Computed values

crystal	functional	remark	result
RbO(001) [Immm] grown on MgSc₂S₄(110) [Fd3̄m]	r²SCAN+rVV10	-	work of separation 1.02 J/m²; shortest distance across 1.96 Å; interface dipole -2.92 eV
PtCoO₂(0001) [R3̄m] grown on HfN(100) [Fm3̄m]	r²SCAN+rVV10	-	work of separation 5.23 J/m²; shortest distance across 2.47 Å; contact potential 3.09 eV
Fm-3m CoSi2(110) on P21/c Pd7Se2(001)	r²SCAN+rVV10	-	work of separation 3.17 J/m²; shortest distance across 2.26 Å; contact potential 0.0347 eV
RuO₂(100) [P4₂/mnm] grown on NbSb₂(001) [C2/m]	r²SCAN+rVV10	-	work of separation 3.40 J/m²; shortest distance across 1.91 Å; contact potential 2.06 eV
I-4 ZnAl2Te4(100) on I-42d AgGaS2(101)	r²SCAN+rVV10	-	work of separation 0.386 J/m²; shortest distance across 2.35 Å; interface dipole -0.364 eV
Li₂Se(110) [Fm3̄m] grown on CuI(110) [F4̄3m]	r²SCAN+rVV10	-	work of separation 0.777 J/m²; shortest distance across 2.37 Å; interface dipole -0.680 eV
MgMoN₂(0001) [P6₃/mmc] grown on SrMg₂Bi₂(0001) [P3̄m1]	r²SCAN+rVV10	-	work of separation 2.17 J/m²; shortest distance across 2.01 Å; interface dipole -0.363 eV
NaBr(100) [Fm3̄m] grown on RbYS₂(0001) [R3̄m]	r²SCAN+rVV10	-	work of separation 0.128 J/m²; shortest distance across 3.37 Å; interface dipole 0.446 eV
P4/nmm LaOBr(001) on P4/nmm TmOI(001)	r²SCAN+rVV10	-	work of separation 0.177 J/m²; shortest distance across 3.70 Å; interface dipole 0.0515 eV
Lu(0001) [P6₃/mmc] grown on 4H SiC(0001)A	r²SCAN+rVV10	this method failed a lab check: work of separation	work of separation 4.96 J/m²
I-4 Zr3Te(110) on F-43m BeS(110)	r²SCAN+rVV10	this method failed a lab check: work of separation	work of separation 2.10 J/m²
VN(100) [Fm3̄m] grown on Mo₂N(001) [I4₁/amd]	r²SCAN+rVV10	-	work of separation 4.27 J/m²; shortest distance across 2.02 Å; contact potential -0.120 eV
SrS(100) [Fm3̄m] grown on CaCN₂(112̄0) [R3̄m]	r²SCAN+rVV10	-	work of separation 0.613 J/m²; shortest distance across 2.75 Å; interface dipole 0.615 eV
Cu(111) [Fm3̄m] grown on Sb(0001) [R3̄m]	r²SCAN+rVV10	-	work of separation 1.41 J/m²; shortest distance across 2.67 Å; contact potential 0.712 eV
WS₂(0001) [P6₃/mmc] grown on HfO₂(111) [Fm3̄m]	r²SCAN+rVV10	-	work of separation 0.362 J/m²; shortest distance across 3.14 Å; interface dipole -0.0402 eV
Cu(100) [Fm3̄m] grown on KTaO₃(100) [Pm3̄m]	r²SCAN+rVV10	this method failed a lab check: work of separation	work of separation 0.522 J/m²
BN(0001) [P6₃/mmc] grown on Sb₂Te₂Se(0001) [R3̄m]	r²SCAN+rVV10	-	work of separation 0.295 J/m²; shortest distance across 3.63 Å; interface dipole -0.214 eV
CdTe(110) [F4̄3m] grown on PtS(110) [P4₂/mmc]	r²SCAN+rVV10	-	work of separation 0.725 J/m²; shortest distance across 2.52 Å; interface dipole -0.639 eV
LiOH(001) [P4/nmm] grown on HfO₂(100) [Pca2₁]	r²SCAN+rVV10	-	work of separation 1.08 J/m²; shortest distance across 1.61 Å; interface dipole -2.87 eV
Ag(001) in contact with LiTaO₃(101̄0)	r²SCAN+rVV10	this method failed a lab check: a work of adhesion's change between two substrates	work of separation 0.670 J/m²; work of adhesion (at most twice the metal's surface energy) 0.668 J/m²; contact angle 119 degrees
MgBr₂(0001) [P3̄m1] grown on ZrS₃(001) [P2₁/m]	r²SCAN+rVV10	-	work of separation 0.211 J/m²; shortest distance across 3.61 Å; interface dipole -0.00950 eV
Fm-3m Xe(110) on Fd-3m ZnGa2O4(110)	r²SCAN+rVV10	-	work of separation 0.297 J/m²; shortest distance across 3.28 Å; interface dipole -0.720 eV
P42/mnm SnO2(110) on R-3 SbI3(10-11)	r²SCAN+rVV10	-	work of separation 0.790 J/m²; shortest distance across 2.07 Å; interface dipole 0.606 eV
Pm-3m Ba3SnO(110) on Fm-3m La(110), fit 4	r²SCAN+rVV10	-	work of separation 0.846 J/m²; shortest distance across 3.50 Å; contact potential -0.932 eV
ZnSiN₂(120) [Pna2₁] grown on AgAlO₂(112̄0) [P6₃/mmc]	r²SCAN+rVV10	-	work of separation 2.31 J/m²; shortest distance across 1.74 Å; interface dipole 1.36 eV
TiAl(110) [P4/mmm] grown on ZnSb₂O₆(101) [P4₂/mnm], fit 2	r²SCAN+rVV10	this method failed a lab check: work of separation	work of separation 3.34 J/m²
Ir(111) [Fm3̄m] grown on Ta(111) [Im3̄m]	r²SCAN+rVV10	-	work of separation 5.45 J/m²; shortest distance across 2.48 Å; contact potential 1.69 eV
GaSb(111)A [F4̄3m] grown on SrCuAs(0001) [P6₃/mmc], fit 2	r²SCAN+rVV10	-	work of separation 1.25 J/m²; shortest distance across 2.62 Å; interface dipole 2.31 eV
YZn(100) [Pm3̄m] grown on CaO(100) [Fm3̄m], fit 2	r²SCAN+rVV10	this method failed a lab check: work of separation	work of separation 1.58 J/m²
TiO₂(101) [P4₂/mnm] grown on Te₂O₅(001) [P2₁]	r²SCAN+rVV10	-	work of separation 1.42 J/m²; shortest distance across 1.89 Å; interface dipole -0.515 eV
Fm-3m NaBr(110) on Pnma LaYO3(100)	r²SCAN+rVV10	-	work of separation 0.918 J/m²; shortest distance across 2.19 Å; interface dipole -0.363 eV
Ti(0001) on MgF2(110) (rutile structure)	r²SCAN+rVV10	this method failed a lab check: a work of adhesion's change between two substrates	work of separation 1.08 J/m²; work of adhesion (at most twice the metal's surface energy) 1.08 J/m²; contact angle 124 degrees